We ran rev-vdW-DF2 on iPr-dad adsorbed on Ni/Si-terminated NiSi(010) (axes b < a < c) (iPr-dad: 1,4-diisopropyl-1,4-diazabutadiene) and found that its adsorption zero-point energy difference, adsorbed minus free state is 0.06 eV, its Bader net charge Q_ads is -1.47 e, its ΔΦ_ads at an area of 1.73 nm² per adsorbate is -1.07 eV and its highest unscaled harmonic adsorbate frequency ω_max is 3021 cm^-1. When CHCOH/RuAl(110) with mixed Al/Ru termination is calculated with rev-vdW-DF2, the adsorption zero-point energy difference, adsorbed minus free state is 0.08 eV, the Bader net charge Q_ads is -1.19 e, the ΔΦ_ads at an area of 1.01 nm² per adsorbate is -0.05 eV and the highest unscaled harmonic adsorbate frequency ω_max is 3526 cm^-1. We ran rev-vdW-DF2 on AlCl3 adsorbed on Ni(111) (remark: some starts fell apart, so it may be short-lived) and found that its adsorption zero-point energy difference, adsorbed minus free state is 0.01 eV, its Bader net charge Q_ads is 0.09 e, its ΔΦ_ads at an area of 0.85 nm² per adsorbate is 0.44 eV and its highest unscaled harmonic adsorbate frequency ω_max is 512 cm^-1. When HiPr-amd adsorbed on Al-terminated Ni2Al3(10-11) (HiPr-amd: N,N'-diisopropylacetamidine) is calculated with rev-vdW-DF2, the adsorption zero-point energy difference, adsorbed minus free state is 0.03 eV, the Bader net charge Q_ads is -1.69 e, the ΔΦ_ads at an area of 1.93 nm² per adsorbate is -0.62 eV and the highest unscaled harmonic adsorbate frequency ω_max is 3283 cm^-1. When CH3OH adsorbed on Si-terminated HfSi(210) (axes b < c < a) is calculated with rev-vdW-DF2, the adsorption zero-point energy difference, adsorbed minus free state is 0.05 eV, the Bader net charge Q_ads is -0.03 e, the ΔΦ_ads at an area of 1.07 nm² per adsorbate is -0.71 eV and the highest unscaled harmonic adsorbate frequency ω_max is 3501 cm^-1.